Simulation summary

gaseous SiH3(OMe), name: methoxysilane; G0W0@ωB97X-D3(BJ)//ωB97X-D3(BJ) (remark: not checked against measurements); binding energy of occupied level 8 (counted from the highest, with levels of like energy grouped): 22.9 eV; binding energy of occupied level 9 (counted from the highest, with levels of like energy grouped): 31.4 eV
gaseous AlCl3(CO), name: carbonyltrichloroaluminium; G0W0@ωB97X-D3(BJ)//ωB97X-D3(BJ) (remark: not checked against measurements); binding energy of occupied level 8 (counted from the highest, with levels of like energy grouped): 24.9 eV; binding energy of occupied level 9 (counted from the highest, with levels of like energy grouped): 25.4 eV; binding energy of occupied level 10 (counted from the highest, with levels of like energy grouped): 38.0 eV
gaseous Sn(O)Me2, name: dimethyloxotin; G0W0@ωB97X-D3(BJ)//ωB97X-D3(BJ) (remark: not checked against measurements); binding energy of occupied level 8 (counted from the highest, with levels of like energy grouped): 25.8 eV
gaseous Mg(OH)(acac), name: (acetylacetonato)(hydroxo)magnesium; G0W0@ωB97X-D3(BJ)//ωB97X-D3(BJ) (remark: not checked against measurements); binding energy of occupied level 8 (counted from the highest, with levels of like energy grouped): 14.3 eV; binding energy of occupied level 9 (counted from the highest, with levels of like energy grouped): 14.6 eV; binding energy of occupied level 10 (counted from the highest, with levels of like energy grouped): 14.9 eV; binding energy of occupied level 11 (counted from the highest, with levels of like energy grouped): 15.2 eV; binding energy of occupied level 12 (counted from the highest, with levels of like energy grouped): 15.3 eV; binding energy of occupied level 13 (counted from the highest, with levels of like energy grouped): 15.6 eV
gaseous ZnMe2(py), name: dimethyl(pyridine)zinc; G0W0@ωB97X-D3(BJ)//ωB97X-D3(BJ) (remark: not checked against measurements); binding energy of occupied level 8 (counted from the highest, with levels of like energy grouped): 12.7 eV; binding energy of occupied level 9 (counted from the highest, with levels of like energy grouped): 12.8 eV; binding energy of occupied level 10 (counted from the highest, with levels of like energy grouped): 13.6 eV; binding energy of occupied level 11 (counted from the highest, with levels of like energy grouped): 14.4 eV; binding energy of occupied level 12 (counted from the highest, with levels of like energy grouped): 14.8 eV; binding energy of occupied level 13 (counted from the highest, with levels of like energy grouped): 15.2 eV
gaseous AlMe2(NH2), name: amidodimethylaluminium; G0W0@ωB97X-D3(BJ)//ωB97X-D3(BJ) (remark: not checked against measurements); binding energy of occupied level 8 (counted from the highest, with levels of like energy grouped): 21.9 eV; binding energy of occupied level 9 (counted from the highest, with levels of like energy grouped): 26.0 eV
gaseous ZnCl(dmae), name: chloro(2-dimethylaminoethoxo)zinc; G0W0@ωB97X-D3(BJ)//ωB97X-D3(BJ) (remark: not checked against measurements); binding energy of occupied level 8 (counted from the highest, with levels of like energy grouped): 13.5 eV; binding energy of occupied level 9 (counted from the highest, with levels of like energy grouped): 14.0 eV; binding energy of occupied level 10 (counted from the highest, with levels of like energy grouped): 14.1 eV; binding energy of occupied level 11 (counted from the highest, with levels of like energy grouped): 14.9 eV; binding energy of occupied level 12 (counted from the highest, with levels of like energy grouped): 15.0 eV; binding energy of occupied level 13 (counted from the highest, with levels of like energy grouped): 15.4 eV
gaseous GaH2(NHMe), name: dihydrido(methylamido)gallium; G0W0@ωB97X-D3(BJ)//ωB97X-D3(BJ) (remark: not checked against measurements); binding energy of occupied level 8 (counted from the highest, with levels of like energy grouped): 21.5 eV; binding energy of occupied level 9 (counted from the highest, with levels of like energy grouped): 25.9 eV; binding energy of occupied level 10 (counted from the highest, with levels of like energy grouped): 26.0 eV; binding energy of occupied level 11 (counted from the highest, with levels of like energy grouped): 27.1 eV
gaseous SnCl3(OSiH3), name: trichloro(siloxo)tin; G0W0@ωB97X-D3(BJ)//ωB97X-D3(BJ) (remark: not checked against measurements); binding energy of occupied level 8 (counted from the highest, with levels of like energy grouped): 17.3 eV; binding energy of occupied level 9 (counted from the highest, with levels of like energy grouped): 18.9 eV; binding energy of occupied level 10 (counted from the highest, with levels of like energy grouped): 25.5 eV; binding energy of occupied level 11 (counted from the highest, with levels of like energy grouped): 26.1 eV; binding energy of occupied level 12 (counted from the highest, with levels of like energy grouped): 30.5 eV
gaseous InMe2(NMe2), name: (dimethylamido)dimethylindium; G0W0@ωB97X-D3(BJ)//ωB97X-D3(BJ) (remark: not checked against measurements); binding energy of occupied level 8 (counted from the highest, with levels of like energy grouped): 14.6 eV; binding energy of occupied level 9 (counted from the highest, with levels of like energy grouped): 14.9 eV; binding energy of occupied level 10 (counted from the highest, with levels of like energy grouped): 15.5 eV; binding energy of occupied level 11 (counted from the highest, with levels of like energy grouped): 19.4 eV; binding energy of occupied level 12 (counted from the highest, with levels of like energy grouped): 21.5 eV; binding energy of occupied level 13 (counted from the highest, with levels of like energy grouped): 22.4 eV
gaseous MgH(NMe2), name: (dimethylamido)hydridomagnesium; G0W0@ωB97X-D3(BJ)//ωB97X-D3(BJ) (remark: not checked against measurements); binding energy of occupied level 8 (counted from the highest, with levels of like energy grouped): 15.5 eV; binding energy of occupied level 9 (counted from the highest, with levels of like energy grouped): 19.6 eV; binding energy of occupied level 10 (counted from the highest, with levels of like energy grouped): 22.5 eV; binding energy of occupied level 11 (counted from the highest, with levels of like energy grouped): 26.7 eV
gaseous MgEt2, name: diethylmagnesium; G0W0@ωB97X-D3(BJ)//ωB97X-D3(BJ) (remark: not checked against measurements); binding energy of occupied level 8 (counted from the highest, with levels of like energy grouped): 23.3 eV
gaseous BH2(NHMe), name: (methylamino)borane; G0W0@ωB97X-D3(BJ)//ωB97X-D3(BJ) (remark: not checked against measurements); binding energy of occupied level 8 (counted from the highest, with levels of like energy grouped): 22.5 eV; binding energy of occupied level 9 (counted from the highest, with levels of like energy grouped): 28.1 eV
gaseous GaPhCl2, name: dichloro(phenyl)gallium; G0W0@ωB97X-D3(BJ)//ωB97X-D3(BJ) (remark: not checked against measurements); binding energy of occupied level 8 (counted from the highest, with levels of like energy grouped): 13.1 eV; binding energy of occupied level 9 (counted from the highest, with levels of like energy grouped): 13.9 eV; binding energy of occupied level 10 (counted from the highest, with levels of like energy grouped): 14.9 eV; binding energy of occupied level 11 (counted from the highest, with levels of like energy grouped): 15.4 eV; binding energy of occupied level 12 (counted from the highest, with levels of like energy grouped): 15.4 eV; binding energy of occupied level 13 (counted from the highest, with levels of like energy grouped): 16.0 eV
gaseous SnCl3(NHMe), name: trichloro(methylamido)tin; G0W0@ωB97X-D3(BJ)//ωB97X-D3(BJ) (remark: not checked against measurements); binding energy of occupied level 8 (counted from the highest, with levels of like energy grouped): 15.6 eV; binding energy of occupied level 9 (counted from the highest, with levels of like energy grouped): 16.5 eV; binding energy of occupied level 10 (counted from the highest, with levels of like energy grouped): 17.7 eV; binding energy of occupied level 11 (counted from the highest, with levels of like energy grouped): 22.3 eV; binding energy of occupied level 12 (counted from the highest, with levels of like energy grouped): 25.0 eV; binding energy of occupied level 13 (counted from the highest, with levels of like energy grouped): 25.7 eV
gaseous SnCl3(NC4H8), name: trichloro(pyrrolidino)tin; G0W0@ωB97X-D3(BJ)//ωB97X-D3(BJ) (remark: not checked against measurements); binding energy of occupied level 8 (counted from the highest, with levels of like energy grouped): 13.5 eV; binding energy of occupied level 9 (counted from the highest, with levels of like energy grouped): 13.7 eV; binding energy of occupied level 10 (counted from the highest, with levels of like energy grouped): 13.9 eV; binding energy of occupied level 11 (counted from the highest, with levels of like energy grouped): 14.5 eV; binding energy of occupied level 12 (counted from the highest, with levels of like energy grouped): 15.4 eV; binding energy of occupied level 13 (counted from the highest, with levels of like energy grouped): 15.9 eV
gaseous InH3(NCMe), name: (acetonitrile)trihydridoindium; G0W0@ωB97X-D3(BJ)//ωB97X-D3(BJ) (remark: not checked against measurements); binding energy of occupied level 8 (counted from the highest, with levels of like energy grouped): 26.1 eV; binding energy of occupied level 9 (counted from the highest, with levels of like energy grouped): 29.9 eV
gaseous ZnH(iPr), name: hydrido(isopropyl)zinc; G0W0@ωB97X-D3(BJ)//ωB97X-D3(BJ) (remark: not checked against measurements); binding energy of occupied level 8 (counted from the highest, with levels of like energy grouped): 16.8 eV; binding energy of occupied level 9 (counted from the highest, with levels of like energy grouped): 16.9 eV; binding energy of occupied level 10 (counted from the highest, with levels of like energy grouped): 19.0 eV; binding energy of occupied level 11 (counted from the highest, with levels of like energy grouped): 22.2 eV; binding energy of occupied level 12 (counted from the highest, with levels of like energy grouped): 24.5 eV
gaseous InMe2(CH2Ph), name: (benzyl)dimethylindium; G0W0@ωB97X-D3(BJ)//ωB97X-D3(BJ) (remark: not checked against measurements); binding energy of occupied level 8 (counted from the highest, with levels of like energy grouped): 13.5 eV; binding energy of occupied level 9 (counted from the highest, with levels of like energy grouped): 13.7 eV; binding energy of occupied level 10 (counted from the highest, with levels of like energy grouped): 14.3 eV; binding energy of occupied level 11 (counted from the highest, with levels of like energy grouped): 15.3 eV; binding energy of occupied level 12 (counted from the highest, with levels of like energy grouped): 16.8 eV; binding energy of occupied level 13 (counted from the highest, with levels of like energy grouped): 18.8 eV